Calculated properties

GGA-PBEsol run on Al5In2Sb7 in I-4m2, tetragonal finished: hole conductivity effective mass (directional harmonic mean) = 0.133 m₀, Voigt–Reuss–Hill shear modulus = 26.33 GPa, Hill-averaged Young's modulus = 67.28 GPa, C11 = 90.96 GPa, C12 = 22.70 GPa
vdW-DF-cx run on TiTlAg3S4 in P-43m, cubic finished: hole conductivity effective mass (directional harmonic mean) = 0.701 m₀
GGA-PBEsol run on HfSc2SrO6 in R3, rhombohedral (remark: doubtful) finished: hole conductivity effective mass (directional harmonic mean) = 2.330 m₀
r²SCAN run on ZrInCsF6 in C2, monoclinic (remark: doubtful: it relaxed to a cell whose proportions differ from the given one's by over 8%) finished: hole conductivity effective mass (directional harmonic mean) = 4.962 m₀
r²SCAN+D3(BJ) run on ZrZn2O4 in Imma, orthorhombic finished: hole conductivity effective mass (directional harmonic mean) = 1.413 m₀
r²SCAN run on LiNaRb2Se2 in P-4m2, tetragonal finished: hole conductivity effective mass (directional harmonic mean) = 1.137 m₀
PBEsol+D3(BJ) run on CuNaS in F-43m, cubic finished: hole conductivity effective mass (directional harmonic mean) = 0.301 m₀
SCAN+rVV10 run on Ba4H4ICl3 in I4mm, tetragonal finished: hole conductivity effective mass (directional harmonic mean) = 1.077 m₀
GGA-PBEsol run on Be4RbAs3 in P4/mmm, tetragonal finished: hole conductivity effective mass (directional harmonic mean) = 0.247 m₀, Voigt–Reuss–Hill shear modulus = 34.14 GPa, Hill-averaged Young's modulus = 82.96 GPa, C11 = 137.9 GPa, C12 = 6.61 GPa
LDA run on Ca2ZnTe3 in P-3m1 finished: hole conductivity effective mass (directional harmonic mean) = 0.278 m₀, Voigt–Reuss–Hill shear modulus = 24.21 GPa, Hill-averaged Young's modulus = 62.91 GPa, C11 = 79.73 GPa, C12 = 39.58 GPa
vdW-DF-cx run on ZrHfLa2N2O4 in C2, monoclinic finished: hole conductivity effective mass (directional harmonic mean) = 1.184 m₀, excess enthalpy over a mechanical mixture of I212121 LaHfNO2 and I212121 LaZrNO2 = 0.168 meV per atom
r²SCAN+D3(BJ) run on CsRb3Sr2Ca2As4 in Fmm2 finished: hole conductivity effective mass (directional harmonic mean) = 0.981 m₀
EV93 run on TaRb3S2Se2 in Fmm2, orthorhombic finished: hole conductivity effective mass (directional harmonic mean) = 1.643 m₀
GGA-PBEsol run on KSeO2H in P2_1/m, monoclinic (remark: doubtful) finished: hole conductivity effective mass (directional harmonic mean) = 2.331 m₀
r²SCAN+rVV10 run on TlAuBr4 in C2/m, monoclinic (remark: doubtful) finished: hole conductivity effective mass (directional harmonic mean) = 1.206 m₀
TASK run on Sn6SeTe5 in C2/m (remark: doubtful: the gap is so narrow that the bands may be inverted) finished: hole conductivity effective mass (directional harmonic mean) = 0.027 m₀